DFT results

Compound & Space group & Case & Theory & Remark & Result & experiment \\
\hline
HfSiO4 & I41/amd & Na substituting for Hf, 1 in 6 & HSE06 & - & calculated maximum gap around the Fermi energy 4.431 eV; calculated energy separation between the highest filled and lowest empty states 0.000 eV; net magnetic moment of the simulation cell (spin only) 3 μ_B; maximum spin magnetic moment on a single atom 0.439 μ_B & undoped HfSiO4 (amorphous): band gap 6.0 eV \\
In2Ga2SSe3 & P1 & neutral Ga vacancy (site 3 of 4), 32-atom cell & r²SCAN+D3(BJ) & - & calculated maximum gap around the Fermi energy 1.153 eV; calculated energy separation between the highest filled and lowest empty states 0.000 eV & - \\
orthorhombic SrCaMgPAs & Cmc2₁ & neutral point defect Sr_Ca, 60-atom cell & HSE06 & - & calculated maximum gap around the Fermi energy 1.859 eV; calculated energy separation between the highest filled and lowest empty states 1.859 eV & - \\
AcOH & R-3m & N substituting for O, 1 in 8 & HSE06 & - & calculated maximum gap around the Fermi energy 2.196 eV; calculated energy separation between the highest filled and lowest empty states 1.583 eV; net magnetic moment of the simulation cell (spin only) 1 μ_B & - \\
monoclinic MgSnP₂O₈ & C2/m & point defect Bi_Sn, 1 in 4 & HSEsol & - & calculated maximum gap around the Fermi energy 3.054 eV; calculated energy separation between the highest filled and lowest empty states 1.007 eV; net magnetic moment of the simulation cell (spin only) 1 μ_B; maximum spin magnetic moment on a single atom 0.161 μ_B & - \\
trigonal CsMgTlCl₆ (cesium magnesium thallium chloride) & P312 & point defect S_Cl, 1 in 18 & HISS & doubtful & calculated maximum gap around the Fermi energy 2.878 eV & - \\
orthorhombic WMo₃S₄Se₄ & Pmm2 & - & TPSSh & - & calculated maximum gap around the Fermi energy 1.288 eV; calculated energy separation between the highest filled and lowest empty states 1.288 eV & - \\
tetragonal FrLiMgTe₂ (francium lithium magnesium telluride) & I4̄m2 & - & revTPSS & - & calculated maximum gap around the Fermi energy 2.523 eV; calculated energy separation between the highest filled and lowest empty states 2.523 eV & - \\
MgHgZn2S4 & R3m & Cl substituting for S (next to 1 Hg and 3 Mg), 1 in 16 & LDA & - & calculated maximum gap around the Fermi energy 0.562 eV; calculated energy separation between the highest filled and lowest empty states 0.000 eV & - \\
rhombohedral NiZrF₆ (nickel zirconium fluoride) & R3̄ & - & MN15 & - & calculated maximum gap around the Fermi energy 7.681 eV; calculated energy separation between the highest filled and lowest empty states 7.681 eV; maximum spin magnetic moment on a single atom 1.792 μ_B & - \\
trigonal Pb₆S₂Se₃Te & P3m1 & neutral point defect V_Pb (site 6 of 6), 36-atom cell & HSE06 & - & calculated maximum gap around the Fermi energy 0.999 eV & - \\
thortveitite (Sc2Si2O7) & C2/m & - & vdW-DF2 & - & calculated maximum gap around the Fermi energy 4.287 eV; calculated energy separation between the highest filled and lowest empty states 4.287 eV & - \\
trigonal SiC & P3m1 & point defect Te_Si (site 4 of 5), 1 in 20 & M11-L & - & calculated maximum gap around the Fermi energy 2.291 eV; calculated energy separation between the highest filled and lowest empty states 0.000 eV & undoped SiC (4H, P63mc): band gap 3.27 eV (indirect) \\
rhombohedral HfNiSi (hafnium nickel silicide) & R3̄m & neutral point defect Hf_Ni (7-fold site), 36-atom cell & HSE06 & - & calculated maximum gap around the Fermi energy 0.206 eV; calculated energy separation between the highest filled and lowest empty states 0.206 eV & - \\
zinc-blende BePo & F-43m & - & rMS-RPBEl & - & calculated maximum gap around the Fermi energy 1.754 eV; calculated energy separation between the highest filled and lowest empty states 1.754 eV & - \\
cubic perovskite SrSiO₃ & - & point defect Mn_Si, 1 in 8 & HSE06 & - & calculated maximum gap around the Fermi energy 2.710 eV; calculated energy separation between the highest filled and lowest empty states 2.710 eV; net magnetic moment of the simulation cell (spin only) 3 μ_B; maximum spin magnetic moment on a single atom 2.624 μ_B & - \\